DFT results

When the (100) surface of GdIr2 (space group Fd-3m) (ending in half a plane of Ir over Gd) is calculated with r2SCAN meta-GGA, the vacuum work function is 3.84 eV. We ran HSE06 hybrid DFT on the AgCd₂InSe₄(001) surface (space group No. 121) (half a plane of Cd termination above 2 Se, from the bulk band edges) and found that its ionisation energy is 5.77 eV. We ran r2SCAN meta-GGA on the KBi₂CuS₄(130) surface (space group No. 36) (Cu termination above K) and found that its Δz of surface Cu (positive away from the slab center) is -0.81 Å. We ran r²SCAN+rVV10 on Tl2InAlS4 (space group Pmn21) and found that its formation energy from the elements is -0.81 eV per atom. We ran r²SCAN+U on the Ag₂VF₆(001) surface (space group No. 136) (Ag termination above 2 F) and found that its Δz of surface Ag (positive away from the slab center) is -0.26 Å. We ran r2SCAN meta-GGA on the BaCoS₂(001) surface (space group No. 2) (BaCoS₂ termination above BaCoS₂, pattern: 1 of 2 that end so) and found that its Δz of surface Ba (positive away from the slab center) is -0.08 Å and its Δz of surface Co (positive away from the slab center) is -0.24 Å. When Ta on Cu's site in sulvanite-type Cu3TaS4 (space group P-43m) is calculated with r²SCAN with HSE06 band edges, the zero-phonon line for electron capture in charge state +1 is 1.51 eV, the dFC (electron capture, initial charge state +1) is 0.04 eV, the luminescence peak if a centre of charge +1 captures an electron radiatively is 1.47 eV and the emission linewidth at room temperature for electron capture by the +1 charge state is 0.11 eV. When a Zr-on-Y substitution in trigonal yttrium oxyfluoride is calculated with r²SCAN with HSE06 band edges, the charge-state transition level (3-/2-) referenced to the VBM is 6.56 eV and the charge-state transition level (3-/2-) under the CBM is 0.08 eV. We ran r²SCAN+rVV10 on the Mn₃Cr₂Te₈(10-11) surface (space group No. 164) (2 Te termination above Mn₂Cr and, on the other side, 2 Te termination above MnCr) and found that its mean surface excess energy per unit area is 0.52 J m-2 and its tensile surface stress averaged over both faces and all in-plane directions is 0.8 N/m. When the CaBi₂O₄(11-1) surface (space group No. 15) (O termination above Bi, BiO, 2 O, O and Bi) is calculated with r2SCAN meta-GGA, the Δz of surface O (positive away from the slab center) is -0.17 Å. We ran r²SCAN with HSE06 band edges on an Ag monovacancy in magnesium silver antimonide (MgAgSb) (space group No. 120) (Wyckoff site 4a, x = 0, y = 0, z = 0.25) and found that its charge-state transition level (-/0) referenced to the VBM is 0.00 eV and its charge-state transition level (-/0) under the CBM is 0.29 eV. When a defect pair of a Si-on-Zr substitution and a Si-on-Zr substitution in m-zirconia is calculated with HSE06 hybrid DFT (remark: shallow levels aren't counted), the most positive stable net charge is 1 e. We ran r2SCAN meta-GGA on the (010) facet of Y₂O₂(O₂) (space group No. 12) (YO₂ termination above YO₂) and found that its E_surf is 1.48 J m-2. When a N-on-Te substitution in HgCd₂Te₂Se (space group No. 36) is calculated with HSE06 hybrid DFT, the charge-state transition level (-/0) referenced to the VBM is 0.03 eV and the charge-state transition level (-/0) under the CBM is 0.98 eV. When the AgPdAuF₆(101) surface (space group No. 102) (AuF termination above F, from the bulk band edges) is calculated with HSE06 hybrid DFT, the electron affinity is 6.16 eV. When an Ag monovacancy in AgCuAl₂Te₄ (space group No. 121) is calculated with HSE06 hybrid DFT, the charge-state transition level (-/0) referenced to the VBM is 0.07 eV and the charge-state transition level (-/0) under the CBM is 1.42 eV. We ran HSE06 hybrid DFT on a Li-on-Cd substitution in Cd₃Te₂Se (space group No. 9) (Wyckoff site 4a, x = 0, y = 0.08, z = 0) and found that its charge-state transition level (-/0) referenced to the VBM is 0.05 eV and its charge-state transition level (-/0) under the CBM is 1.42 eV. When a defect pair of a Lu-on-Hf substitution and a Mg-on-Hf substitution in monoclinic hafnium oxide is calculated with HSE06 hybrid DFT (remark: the host may rearrange around Lu_Hf–Mg_Hf(+1); the host may rearrange around Mg_Hf(+1)), the binding energy (isolated defects minus complex) for Lu_Hf⁰ + Mg_Hf⁺ → (Lu_Hf–Mg_Hf)⁺ is 0.58 eV. When Zn on Sc's site in Sc2Te3 (space group Fddd) (site 16g at 0.12 0.12 0.04) is calculated with HSE06 hybrid DFT, the charge-state transition level (-/0) referenced to the VBM is 0.00 eV and the charge-state transition level (-/0) under the CBM is 0.61 eV. We ran r²SCAN+U on the (010) surface of NiV2Te2O10 (space group P-1) (ending in Te over O) and found that its atom-projected moment m of the Ni atoms closest to the surface is 1.68 Bohr magnetons. When Au vacancy in AgAuO2 (space group P21/c) (in equilibrium with the phases into which the crystal would decompose) is calculated with r²SCAN with HSE06 band edges (remark: further charges may be stable), the defect formation energy ΔHD,q (q = +1, EF = EV) is 3.17 eV, the defect formation energy ΔHD,q (q = 0, EF = EV) is 3.56 eV and the defect formation energy ΔHD,q (q = -1, EF = EV) is 3.70 eV. When the (100) surface of Ba3Si4 (space group P42/mnm) (ending in Si over 3 Si, Ba and 4 Ba) is calculated with r2SCAN meta-GGA, the vacuum work function is 3.53 eV. We ran r2SCAN meta-GGA on the Zn₂SnGeP₄(001) surface (space group No. 82) (half a plane of P termination above ZnGe, from the bulk band edges) and found that its electron affinity is 4.19 eV. When the Sr₇Ru₄O₁₉(010) surface (space group No. 12) (half a plane of O termination above Sr₇Ru₄O₇, 12 O and Sr₇Ru₄O₇) is calculated with r2SCAN meta-GGA, the mean in-plane tensile surface stress is -0.7 N/m. We ran r2SCAN meta-GGA on the La₆IrO₁₂(0001) surface (space group No. 148) (3 O termination above 3 O and 3 La, from the bulk band edges) and found that its ionisation energy is 5.35 eV. When the In₂IrO₆(100) surface (space group No. 136) (O termination above 2 O, from the bulk band edges) is calculated with HSE06 hybrid DFT, the electron affinity is 7.45 eV. We ran HSE06 hybrid DFT on the La₃Os₂O₁₀(001) surface (space group No. 12) (Os termination above 2 O, O, O, 2 La, O, O, 2 O, Os and O, from the bulk band edges) and found that its ionisation energy is 7.04 eV. When Pr on Cd's site in CsHoCdTe3 (space group Cmcm) (in the growth that favours it most) is calculated with r²SCAN+rVV10 with HSE06 band edges, the defect formation energy ΔHD,q (q = +1, EF = EV) is 0.62 eV and the defect formation energy ΔHD,q (q = -1, EF = EV) is 4.24 eV. We ran r2SCAN meta-GGA on the MnFeCo₂(101) surface (space group No. 123) (half a plane of Fe termination above Co) and found that its mean in-plane tensile surface stress is 1.1 N/m. When a neutral N monovacancy in La₂GaN₃ (space group No. 15) (4e site (0, 0.6, 0.25), under N-rich conditions) is calculated with r2SCAN meta-GGA, the unrelaxed formation energy E_f is 3.03 eV and the Δμ_tot is 1 Bohr magnetons. When a F-on-O substitution in AgCu₃O₂ (space group No. 166) is calculated with r²SCAN with HSE06 band edges, the charge-state transition level (-/+) referenced to the VBM is 1.08 eV and the charge-state transition level (-/+) under the CBM is 0.86 eV. When interstitial H in Hf₃SiO₈ (space group No. 121) is calculated with r²SCAN with HSE06 band edges, the charge-state transition level (-/+) referenced to the VBM is 4.19 eV and the charge-state transition level (-/+) under the CBM is 2.13 eV.